{"formula": "Co on W's site beside O on Se's site in free-standing monolayer 2H-WSe2", "xc": "HSE06", "remark": "such sites, shapes and spins missed their lab check", "distance from the O atom to its nearest neighbour, W (charge -2) [Å]": 2.00, "Bader charge of the O atom (charge -2) [e]": -1.16}